Task: estimate the r2SCAN+rVV10 result for Cs4Th2P6S18 (P-1).
Answer: ΔH_f -1.11 eV/atom

Q: What does r2SCAN give for CuY2Ge (Amm2)?
A: The ΔH_f is -0.66 eV/atom.

Q: What does r2SCAN+rVV10 give for P4N4F8 (P2_1/c)?
A: The ΔH_f is -1.96 eV/atom.

Task: estimate the r2SCAN result for LaNiAl4 (Cmcm).
Answer: ΔH_f -0.55 eV/atom